Relaxed structures from a DFT study of perovskite PbTiO3; (110) film at -2% biaxial strain

They can include metastable forms, forms that only their symmetry keeps from distorting, and reference structures, such as a clean host or a free molecule. Many lattices were held, and may come from another functional. Learned potentials proposed many of the starting structures, and made any amorphous part.

A crystal, started in the perovskite structure (PbTiO3), relaxed in PBEsol while clamped as a (110) film:
{"group": "Pm", "cell": {"a": 3.885, "b": 3.911, "c": 4.048, "beta": 91.62}, "sites": [["O", "1a", 0.0056, 0, 0.4633], ["O", "1a", 0.5076, 0, 0.9737], ["O", "1b", 0.5115, 0.5, 0.4653], ["Pb", "1b", 0.983, 0.5, 0.0639], ["Ti", "1a", 0.4937, 0, 0.5316]]}

A crystal, started in the perovskite structure (PbTiO3), relaxed in r2SCAN+rVV10 while clamped as a (110) film:
{"group": "Pm", "cell": {"a": 3.893, "b": 3.906, "c": 4.044, "beta": 91.8}, "sites": [["O", "1a", 0.0063, 0, 0.4644], ["O", "1a", 0.5084, 0, 0.974], ["O", "1b", 0.5123, 0.5, 0.4654], ["Pb", "1b", 0.9816, 0.5, 0.0625], ["Ti", "1a", 0.4928, 0, 0.5314]]}

A crystal, started in the perovskite structure (PbTiO3), relaxed in LDA while clamped as a (110) film:
{"group": "Pm", "cell": {"a": 3.906, "b": 3.844, "c": 3.933, "beta": 92.18}, "sites": [["O", "1a", 0.4813, 0, 0.0151], ["O", "1a", 0.9884, 0, 0.5248], ["O", "1b", 0.4764, 0.5, 0.5282], ["Pb", "1b", 0.0357, 0.5, 0.9556], ["Ti", "1a", 0.5167, 0, 0.4785]]}
